r2SCAN+rVV10 predicts that WHfTeS₃ (Cm) (remark: doubtful: the cell and its end members may not have kept one structure) has a ΔE_mix vs. Cm WHfTe₄ and Cm WHfS₄ of 16.44 meV per atom.